Calculations on Zr silicate Zr-O scission by H₂O₂(aq) (cluster model Zr(OH)₃-OSi(OH)₃, no O-O scission) (3 added explicit waters, c(etchant) = 1 mol/L, via initial addition of the new group to the metal) with r²SCAN-D4/SMD//B3LYP-D4 (remark: this method missed its lab check; the metal has fewer neighbors than in many solids, so may react far more easily than its film; the metal may hold too few waters; ωB97M-V's barriers on metals are below measured ones; forms with a further bridge, which can be much lower, were left out) yield a Gibbs free energy of activation ΔG‡ at 25 °C for the greatest climb from the reactants or any previously reached minimum of 36.0 kJ/mol and a log10 of the pseudo-first-order Eyring rate constant per bond in s⁻¹ at 25 °C and 1 mol/L etchant of 6.5.
Calculations on the aqueous cleavage of the Si-N bond of Si(NH2)2(OH)-NHSiH3 (a cluster model of silicon nitride) by acid hydrolysis with H3O⁺ (3 further explicit waters, etchant at 1 mol/L, an alternative to the lowest path found, associative path) with PBE0-D3(BJ)/SMD//B3LYP-D4 (remark: this method missed its lab check; ωB97M-V's Si-N barriers are far below those from measured etch rates) yield a Gibbs free energy of activation ΔG‡ at 25 °C for the greatest climb from the reactants or any previously reached minimum of 65.7 kJ/mol.
Calculations on the aqueous cleavage of the Si-Cl bond of Si(OH)3-Cl by HF (3 further explicit waters, etchant at 1 mol/L, direct path with no adduct) with ωB97M-V/C-PCM//B3LYP-D4 (remark: this method missed its lab check) yield a Gibbs free energy of activation ΔG‡ at 25 °C for the greatest climb from the reactants or any previously reached minimum of 50.7 kJ/mol and a log10 of the pseudo-first-order Eyring rate constant per bond in s⁻¹ at 25 °C and 1 mol/L etchant of 3.9.
With ωB97M-V/SMD//B3LYP-D4, we obtain for the aqueous cleavage of the Si-Si bond of SiH(SiH3)(OH)-SiH3 (a cluster model of silicon) by HF2⁻ (3 further explicit waters, etchant at 1 mol/L, an alternative to the lowest path found, associative path) (remark: this method missed its lab check) a Gibbs free energy of activation ΔG‡ at 25 °C for the greatest climb from the reactants or any previously reached minimum of 69.2 kJ/mol.
Calculations on H₃O⁺-assisted Si–O scission of Si(NH₂)₂(OH)-OSiH₃ (SiON cluster model) by HF in water (explicit solvation by 3 extra waters, 1 molar etchant in preassociated form, associative channel) with r²SCAN-D4/SMD//B3LYP-D4 (remark: this method missed its lab check; probably overstates the barrier, as another protonated group would leave first) yield a Gibbs free energy of activation ΔG‡ at 25 °C for the greatest climb from the reactants or any previously reached minimum of 35.0 kJ/mol and a log10(k_Eyring/s⁻¹) per bond at 25 °C with 1 mol/L pre-associated etchant of 6.7.
With ωB97M-V/C-PCM//B3LYP-D4, we obtain for Si-H scission by HF (aq., SiH(GeH₃)₂-H cluster for SiGe) (plus 3 explicit H2O, etchant conc. 1 M, proceeding associatively) (remark: this method missed its lab check) a Gibbs free energy of activation ΔG‡ at 25 °C for the greatest climb from the reactants or any previously reached minimum of 99.4 kJ/mol and a log10 of the pseudo-first-order Eyring rate constant per bond in s⁻¹ at 25 °C and 1 mol/L etchant of -4.6.
With ωB97M-V/SMD//B3LYP-D4, we obtain for the aqueous oxidation of the Ge-Si bond of GeH2(SiH3)-SiH3 (a cluster model of SiGe) by HO2⁻ (1 further explicit water, etchant at 1 mol/L, multistep oxidation) (remark: this method missed its lab check; with so few waters the separated reactants lie too high, so the etchant seems too reactive; ωB97M-V's barriers for Ge and SiGe are far above those from measured etch rates) a Gibbs free energy of activation ΔG‡ at 25 °C for the greatest climb from the reactants or any previously reached minimum of 34.3 kJ/mol, a log10 of the pseudo-first-order Eyring rate constant per bond in s⁻¹ at 25 °C and 1 mol/L etchant of 6.8 and an Eyring log(k2/M⁻¹ s⁻¹) per bond at 25 °C and infinite dilution of 6.8.
Calculations on the aqueous cleavage of the Si-N bond of SiF3-N(SiH3)2 (a cluster model of silicon nitride) by water (helped by ethylenediamine) (3 further explicit waters, etchant at 1 mol/L, associative path) with LC-ωPBE-D3(BJ)/SMD//B3LYP-D4 (remark: this method missed its lab check; ωB97M-V's Si-N barriers are far below those from measured etch rates) yield a Gibbs free energy of activation ΔG‡ at 25 °C for the greatest climb from the reactants or any previously reached minimum of 40.4 kJ/mol and a log10 of the pseudo-first-order Eyring rate constant per bond in s⁻¹ at 25 °C and 1 mol/L etchant of 5.7.
Calculations on the hydrolytic cleavage of the Si-C bond in aqueous Si(OH)₃-CH₃ (a cluster representing a low-k OSG dielectric) (neat H₂O, 3 added explicit H₂O, direct route other than the lowest-lying one located, no intermediate adduct) with r²SCAN-D4/SMD//B3LYP-D4 (remark: this method missed its lab check) yield a Gibbs free energy of activation ΔG‡ at 25 °C for the greatest climb from the reactants or any previously reached minimum of 187.2 kJ/mol.
With r²SCAN-D4/SMD//B3LYP-D4, we obtain for the F⁻-induced scission of the Ti–O bond of Ti(OH)₃-OSi(OH)₃ (a model cluster for Ti silicate) in water (3 added explicit waters, c(etchant) = 1 mol/L, via initial addition of the new group to the metal) (remark: this method missed its lab check; the metal has fewer neighbors than in many solids, so may react far more easily than its film; the metal may hold too few waters; ωB97M-V's barriers on metals are below measured ones; forms with a further bridge, which can be much lower, were left out) a Gibbs free energy of activation ΔG‡ at 25 °C for the greatest climb from the reactants or any previously reached minimum of 38.2 kJ/mol and a log10 of the pseudo-first-order Eyring rate constant per bond in s⁻¹ at 25 °C and 1 mol/L etchant of 6.1.
Calculations on the aqueous cleavage of the Si-N bond of Si(SiH3)(NH2)2-NHSiH3 (a cluster model of silicon-rich nitride) by acid hydrolysis with H3O⁺ (plus 3 explicit H2O, etchant conc. 1 M, proceeding associatively) with ωB97M-V/SMD//B3LYP-D4 (remark: this method missed its lab check; probably overstates the barrier, as another protonated group would leave first; ωB97M-V's Si-N barriers are far below those from measured etch rates) yield a Δ‡G at 25 °C (greatest increase from the reactants or any preceding local minimum, counting those off the path) of 65.7 kJ/mol and a log10 of the pseudo-first-order Eyring rate constant per bond in s⁻¹ at 25 °C and 1 mol/L etchant of 1.3.
With LC-ωPBE-D3(BJ)/SMD//B3LYP-D4, we obtain for aqueous acid attack by H₃O⁺ on cluster-modeled SiO₂ (SiF₃-OSi(OSiH₃)₃) with hydrolytic Si-O bond rupture (plus 3 explicit H2O, etchant conc. 1 M, proceeding associatively) (remark: this method missed its lab check; probably too high, as the hydronium must stay beside the bond) a Gibbs free energy of activation ΔG‡ at 25 °C for the greatest climb from the reactants or any previously reached minimum of 67.0 kJ/mol and a log10 of the pseudo-first-order Eyring rate constant per bond in s⁻¹ at 25 °C and 1 mol/L etchant of 1.1.
Calculations on Si-O bond breaking by H2O, with assistance from HF, in the water-solvated Si(OH)₃-OSi(OH)₃ cluster model of SiO₂ (plus 3 explicit H2O, etchant conc. 1 M, proceeding associatively) with PBE0-D3(BJ)/SMD//B3LYP-D4 (remark: this method missed its lab check) yield a Gibbs free energy of activation ΔG‡ at 25 °C for the greatest climb from the reactants or any previously reached minimum of 82.4 kJ/mol and a log10 of the pseudo-first-order Eyring rate constant per bond in s⁻¹ at 25 °C and 1 mol/L etchant of -1.6.
With ωB97M-V/C-PCM//B3LYP-D4, we obtain for the aqueous cleavage of the Ge-Si bond of Ge(SiH3)3-SiH3 (a cluster model of SiGe) by F⁻ (3 further explicit waters, etchant at 1 mol/L, direct path with no adduct) (remark: this method missed its lab check; ωB97M-V's barriers for Ge and SiGe are far above those from measured etch rates) a Gibbs free energy of activation ΔG‡ at 25 °C for the greatest climb from the reactants or any previously reached minimum of 180.9 kJ/mol and a log10 of the pseudo-first-order Eyring rate constant per bond in s⁻¹ at 25 °C and 1 mol/L etchant of -18.9.
Calculations on the SiH-NH + HF reaction (aq, Si–N cleavage, corner site of the Si₄(NH)₆ cage model of silicon nitride, other corners bearing H) (adduct-free direct alternative to the lowest reaction path identified, at 1 M etchant with 3 more explicit waters) with ωB97M-V/C-PCM//B3LYP-D4 (remark: this method missed its lab check; the vibrations don't confirm a saddle; ωB97M-V's Si-N barriers are far below those from measured etch rates) yield a Gibbs free energy of activation ΔG‡ at 25 °C for the greatest climb from the reactants or any previously reached minimum of 35.5 kJ/mol.
Calculations on the cleavage of the Si–N bond by aqueous F⁻ in the Si(NH₂)₃-NHCH₃ cluster model of SiCN (plus 3 explicit H2O, etchant conc. 1 M, proceeding associatively) with ωB97M-V/C-PCM//B3LYP-D4 (remark: this method missed its lab check; ωB97M-V's Si-N barriers are far below those from measured etch rates) yield a Gibbs free energy of activation ΔG‡ at 25 °C for the greatest climb from the reactants or any previously reached minimum of 75.4 kJ/mol and a log10 of the pseudo-first-order Eyring rate constant per bond in s⁻¹ at 25 °C and 1 mol/L etchant of -0.4.